Calculated properties

| Compound | Space group | Case | expt. | Method | Remark | Result |
|---|---|---|---|---|---|---|
| In$_{2}$PSb(11$\bar{2}$0) surface | No. 166 | 4.0 Å slab | - | r²SCAN | - | DOS near E$_{F}$ (about ±0.2 eV) 0.176 states/eV per atom |
| face-centered cubic Co(1 1 1) surface | - | 12.2 Å slab | - | PW91 | - | DOS near E$_{F}$ (about ±0.2 eV) 0.970 states/eV per atom; spin polarisation near the Fermi level -68.70 %; maximum spin magnetic moment on a single atom 1.771 μ_B |
| TiPdSi2 | Pmn21 | (010) surface, 17.2 Å film | - | r²SCAN | - | DOS near E$_{F}$ (about ±0.2 eV) 0.480 states/eV per atom |
| WC-type NbN | No. 187 | - | - | optB88-vdW | - | DOS near E$_{F}$ (about ±0.2 eV) 0.114 states/eV per atom |
| TiGa$_{3}$(1 1 1) surface | No. 221 | 6.8 Å slab | - | LDA | - | DOS near E$_{F}$ (about ±0.2 eV) 0.572 states/eV per atom |
| RhCo(11$\bar{2}$0) surface | No. 187 | 7.9 Å slab | - | vdW-DF-cx | - | DOS near E$_{F}$ (about ±0.2 eV) 1.688 states/eV per atom; spin polarisation near the Fermi level -20.00 %; maximum spin magnetic moment on a single atom 1.946 μ_B |
| RuIr | - | (0001) film, about 9 Å thick ({0001} on the underlying hexagonal axes), with Ag for the outermost Ir | - | PBEsol | doubtful: the average over energy may be far from the value at the Fermi level itself, and can even change the other way | DOS near E$_{F}$ (about ±0.2 eV) 0.883 states/eV per atom |
| brezinaite (Cr$_{3}$S$_{4}$) | No. 12 | - | ordered moment 2.3 μB (monoclinic, for Cr, neutron diffraction) | PBE | - | DOS near E$_{F}$ (about ±0.2 eV) 0.366 states/eV per atom; spin polarisation near the Fermi level 16.55 %; maximum spin magnetic moment on a single atom 2.913 μ_B |
| Pt2Al3 | P-3m1 | - | - | vdW-DF-cx | - | DOS near E$_{F}$ (about ±0.2 eV) 0.172 states/eV per atom |
| SnSi$_{2}$ | No. 141 | - | - | PBE | - | DOS near E$_{F}$ (about ±0.2 eV) 0.326 states/eV per atom |
| Cu | Fm-3m | (110) surface, 5.1 Å film | - | PBEsol | - | DOS near E$_{F}$ (about ±0.2 eV) 0.361 states/eV per atom |
| RhPb$_{2}$(1 0 1) surface | No. 140 | 8.9 Å slab | - | r²SCAN | - | DOS near E$_{F}$ (about ±0.2 eV) 0.565 states/eV per atom |
| GdFeO3-type LaTiO$_{3}$(0 0 1) surface | - | 11.0 Å slab | - | PBEsol | - | DOS near E$_{F}$ (about ±0.2 eV) 0.408 states/eV per atom |
| ZrTiSiGe | P21/m | - | - | PBE | - | DOS near E$_{F}$ (about ±0.2 eV) 0.358 states/eV per atom |
| TbLaTe$_{6}$ | No. 38 | two-dimensional structure, 2-layer-thick film | - | r²SCAN | not the ground state; doubtful: the cells may be in different spin or electronic states, so their differences needn't come from the stated change | DOS near E$_{F}$ (about ±0.2 eV) 0.430 states/eV per atom; spin polarisation near the Fermi level -49.10 % |
| CoAl6 | - | (100) film, about 9 Å thick ({310} on the underlying cubic axes), with Fe for the outermost Al | - | PBE | doubtful | DOS near E$_{F}$ (about ±0.2 eV) 0.591 states/eV per atom; spin polarisation near the Fermi level -0.80 % |
| CrSi | P63/mmc | - | - | PBE | - | DOS near E$_{F}$ (about ±0.2 eV) 0.546 states/eV per atom; average v$_{F}$ 2.225 10⁵ m/s; spin polarisation near the Fermi level 44.70 %; maximum spin magnetic moment on a single atom 1.814 μ_B |
| IrNi$_{2}$Cu(1 1 0) surface | No. 47 | 4.2 Å slab | - | PBE | - | DOS near E$_{F}$ (about ±0.2 eV) 1.399 states/eV per atom; spin polarisation near the Fermi level -28.26 %; maximum spin magnetic moment on a single atom 0.662 μ_B |
| IrAsI | No. 156 | two-dimensional structure, 3-layer-thick film | - | optB88-vdW | - | DOS near E$_{F}$ (about ±0.2 eV) 0.685 states/eV per atom |
| SrInAl$_{2}$Sb | No. 156 | - | - | PBE+D3 | - | DOS near E$_{F}$ (about ±0.2 eV) 0.314 states/eV per atom |
| Au$_{3}$AgIn(11$\bar{2}$0) surface | No. 156 | 9.2 Å slab | - | PBE+D4 | - | DOS near E$_{F}$ (about ±0.2 eV) 0.361 states/eV per atom |
| RuPt$_{4}$ | - | thin (001)-oriented layer, approx. thickness: 14 Å, orientation: {110} (parent cubic basis) | - | PBEsol | - | DOS near E$_{F}$ (about ±0.2 eV) 1.126 states/eV per atom |
| bcc Cr(0 0 1) surface | - | 9.8 Å slab | - | r²SCAN | doubtful | DOS near E$_{F}$ (about ±0.2 eV) 0.325 states/eV per atom; spin polarisation near the Fermi level 30.66 %; maximum spin magnetic moment on a single atom 3.027 μ_B |
| TlIn(10$\bar{1}$0) surface | No. 166 | 6.0 Å slab | - | PBE | doubtful | DOS near E$_{F}$ (about ±0.2 eV) 0.407 states/eV per atom |